Calculated properties

Q: What does LAK on r2SCAN geometries give for an O atom (bonded to 1 Ga and 3 Zn; 3.56 Å from the defect) at interstitial H (charge -1; as a hydroxyl; nearest metals Ga at 2.4 Å, Zn at 2.5 Å, Zn at 2.5 Å, Zn at 2.7 Å and Zn at 2.7 Å) in amorphous Ga-Zn mixed oxide with a molar Ga-to-Zn ratio of 1:2 (remark: such values missed their lab check; a learned potential made the glass; metals trap two of the electrons, and in HSE06 such forms are almost never as stable as charge +1; includes a lasting rearrangement of the glass)?
A: The ¹⁷O quadrupolar coupling constant C_Q is 2.12 MHz.

Q: What does LAK on r2SCAN geometries give for an O atom (bonded to 1 Ga and 2 Zn; 2.83 Å from the defect) at interstitial H (charge -1; as a hydroxyl; nearest metals Zn at 2.4 Å, Ga at 2.5 Å, Zn at 2.6 Å, Ga at 2.6 Å and In at 3.1 Å) in a-InGaZnO (In:Ga:Zn = 1:4:1) (remark: such values missed their lab check; a learned potential made the glass; metals trap two of the electrons, and in HSE06 such forms are almost never as stable as charge +1; includes a lasting rearrangement of the glass; the sign means little, as η is near 1)?
A: The ¹⁷O quadrupolar coupling constant C_Q is -4.53 MHz.

Task: estimate the r2SCAN result for an O atom (bonded to 4 In; 2.99 Å from the defect) at an O vacancy (charge +2; the missing O was bonded to 2 In and 1 Ga; nearest metals Ga at 1.9 Å, In at 2.5 Å, In at 2.8 Å, In at 3.2 Å and In at 3.6 Å) in amorphous In-Ga oxide (In:Ga = 2:1) (remark: such values missed their lab check; a learned potential made the glass; includes a lasting rearrangement of the glass).
Answer: ¹⁷O quadrupolar coupling constant C_Q -1.64 MHz and asymmetry parameter η of the electric field gradient tensor 0.72

Q: What does r2SCAN with semicore states give for an O atom (bonded to 3 In at 2.03 to 2.13 Å) in a-InGaZnO (In:Ga:Zn = 3:1:1) (pristine, quenched model 8) (remark: such values missed their lab check; a learned potential made the glass)?
A: The ¹⁷O quadrupolar coupling constant C_Q is 5.84 MHz.

Q: What does r2SCAN give for an O atom (bonded to 1 In and 2 Ga; to 1 In and 3 Ga without the defect; 3.17 Å from the defect) at an O vacancy holding one H (charge -1; as H on metal; the missing O was bonded to 1 In, 1 Ga and 1 Zn; nearest metals In at 1.8 Å, Zn at 2.1 Å, Ga at 2.3 Å, In at 3.2 Å and In at 3.3 Å) in a-InGaZnO (In:Ga:Zn = 2:3:1) (remark: such values missed their lab check; a learned potential made the glass; it may ionize in a larger cell; metals trap two of the electrons, and in HSE06 such forms are almost never as stable as charge +1; includes a lasting rearrangement of the glass)?
A: The ¹⁷O quadrupolar coupling constant C_Q is 5.22 MHz and the asymmetry parameter η of the electric field gradient tensor is 0.36.

Q: What does LAK on r2SCAN geometries give for an O atom (neighbours In at 2.05 Å (which has 5 O), In at 2.08 Å (5 O), In at 2.13 Å (6 O); 2.53 Å from the defect) at an O vacancy with one H 2.7 Å away (charge -1; as H on metal; the missing O was bonded to 1 Ga and 2 Zn; the metals nearest to the vacant site are Ga at 1.4 Å, Zn at 1.8 Å, Ga at 2.9 Å, Zn at 3.4 Å and Ga at 3.7 Å) in low-density a-InGaZnO4 (ρ = 5.53 g/cm³) (remark: such values missed their lab check; a learned potential made the glass; metals trap two of the electrons, and in HSE06 such forms are almost never as stable as charge +1)?
A: The ¹⁷O quadrupolar coupling constant C_Q is 5.17 MHz and the asymmetry parameter η of the electric field gradient tensor is 0.39.

Task: estimate the HSE06 on r2SCAN geometries result for an O atom (bonded to 2 Ga and 2 Zn; to 3 Ga without the defect; 2.67 Å from the defect) at interstitial H (charge -1; as H on metal; nearest metals Zn at 1.7 Å, Ga at 1.7 Å, Ga at 3.2 Å, Ga at 3.3 Å and Ga at 3.4 Å) in amorphous Ga-Zn mixed oxide with a molar Ga-to-Zn ratio of 2:1 (remark: such values missed their lab check; a learned potential made the glass; usually not the lowest form at this charge; includes a lasting rearrangement of the glass).
Answer: ¹⁷O quadrupolar coupling constant C_Q 4.07 MHz